Crystal & Space group & Method & Result \\
\hline
hexagonal Mn$_{2}$SrBaO$_{6}$ & P6$_{3}$/mmc & HSE06 & high-frequency dielectric constant 5.41; n 2.33; birefringence magnitude 0.276; below-gap reflectance 0.159; electronic part of the polarisability (α$_{el}$) 17.4 Å³ per formula unit \\
orthorhombic Pt$_{3}$Cs$_{2}$Se$_{4}$ & Fmmm & r²SCAN and r²SCAN+rVV10 & high-frequency dielectric constant 6.56; ionic contribution to the dielectric constant 2.47; n 2.56; birefringence magnitude 0.529; below-gap reflectance 0.192; electronic part of the polarisability (α$_{el}$) 39.8 Å³ per formula unit \\
BaTm2NiO5 & Pnma & HSE06 & high-frequency dielectric constant 4.13; n 2.03; birefringence magnitude 0.021; below-gap reflectance 0.116; electronic part of the polarisability (α$_{el}$) 14.4 Å³ per formula unit \\
orthorhombic MoCaSr$_{2}$N$_{4}$ & Pmn2$_{1}$ & HSE06 & high-frequency dielectric constant 4.60; n 2.15; birefringence magnitude 0.040; below-gap reflectance 0.133; electronic part of the polarisability (α$_{el}$) 19.2 Å³ per formula unit \\
chalcopyrite MgSiAs$_{2}$ & - & r²SCAN & high-frequency dielectric constant 8.71; ionic contribution to the dielectric constant 2.13; n 2.95; birefringence magnitude 0.073; below-gap reflectance 0.244; electronic part of the polarisability (α$_{el}$) 16.1 Å³ per formula unit \\
cubic TiMg$_{6}$O$_{8}$ & Fm-3m & HSE06 & high-frequency dielectric constant 3.21; n 1.79; birefringence magnitude 0.000; below-gap reflectance 0.080; electronic part of the polarisability (α$_{el}$) 15.1 Å³ per formula unit \\
orthorhombic Pt$_{3}$Rb$_{2}$S$_{4}$ & Fmmm & r²SCAN and r²SCAN+rVV10 & high-frequency dielectric constant 5.98; ionic contribution to the dielectric constant 3.01; n 2.44; birefringence magnitude 0.538; below-gap reflectance 0.176; electronic part of the polarisability (α$_{el}$) 32.7 Å³ per formula unit \\
monoclinic RuScSr$_{2}$O$_{6}$ & C2/m & r²SCAN and HSE06 & high-frequency dielectric constant 5.19; ionic contribution to the dielectric constant 22.2; n 2.28; birefringence magnitude 0.011; below-gap reflectance 0.152; electronic part of the polarisability (α$_{el}$) 17.6 Å³ per formula unit \\
monoclinic Al$_{2}$Mg$_{3}$N$_{4}$ & C2/c & r²SCAN & high-frequency dielectric constant 4.47; ionic contribution to the dielectric constant 10.7; n 2.11; birefringence magnitude 0.059; below-gap reflectance 0.128; electronic part of the polarisability (α$_{el}$) 12.4 Å³ per formula unit \\
Mg4MnTe4Se & I-4 & r²SCAN+rVV10 and HSE06 & high-frequency dielectric constant 5.05; ionic contribution to the dielectric constant 2.27; n 2.25; birefringence magnitude 0.001; below-gap reflectance 0.148; electronic part of the polarisability (α$_{el}$) 43.0 Å³ per formula unit \\
hexagonal Hg$_{3}$AsSe$_{4}$Br & P6$_{3}$mc & HSE06 & high-frequency dielectric constant 7.68; n 2.77; birefringence magnitude 0.540; below-gap reflectance 0.221; electronic part of the polarisability (α$_{el}$) 40.6 Å³ per formula unit \\
trigonal MnNiCa$_{2}$O$_{6}$ & P312 & r²SCAN+U and HSE06 & high-frequency dielectric constant 4.53; ionic contribution to the dielectric constant 6.05; n 2.13; birefringence magnitude 0.649; below-gap reflectance 0.130; electronic part of the polarisability (α$_{el}$) 16.0 Å³ per formula unit \\